First-principles data

Compound	Symmetry	Method	Formation energy per atom [eV per atom]
Ni2Bi3	P6_3/mmc	r²SCAN	0.03
Sc5Se4S	R-3m	r²SCAN	-1.86
BaY6Mg2O12	P-6	r²SCAN	-3.42
Ba8Bi4O3	I4/mmm	r²SCAN+rVV10	-1.79
dysprosium aluminum borate (DyAl3(BO3)4)	R32	r²SCAN	-3.09
SrPbO2	C2/c	r²SCAN	-2.08
BaZnCl4	I4_1/a	r²SCAN+rVV10	-2.23
GaSiO3	P-31m	HSE	-2.37
HgBeTe2	I-42d	HSE	-0.37
SrNi2Sb2	I4/mmm	r²SCAN	-0.56
HfNiAg	I4mm	r²SCAN	-0.21
Tl5PbBi2	Pbam	r²SCAN+rVV10	-0.03